{"formula": "β-Si3N4(10-10) surface with 4.5 NH2 and 4.5 NH groups per nm²", "case": "surface N atom (bonded to 2 H and Si, and to Zr of the adsorbate; donating an H bond to N; level with the adsorbate-free surface's top heavy atom; one of 2 alike) beside intact adsorbed ZrCl4, surface coverage 0.76 nm⁻²", "xc": "PBEsol ΔSCF on r2SCAN+rVV10 geometries", "remark": "its lab check passed, but had no case like this", "EB(N 1s) (adsorbate-free surface E_vac = 0, calibrated to one experimental line) [eV]": 402.70, "nitrogen 1s core-electron binding energy shift (ΔCEBE) from the same level in the substrate [eV]": 1.22}